K2Cs2TeSe [Imma] was studied in SOGGA11 (remark: doubtful: it relaxed to a cell whose proportions differ from the given one's by over 8%), where its excess enthalpy over a mechanical mixture of P4/nmm CsKSe and P4/nmm CsKTe equals 4.827 meV atom⁻¹.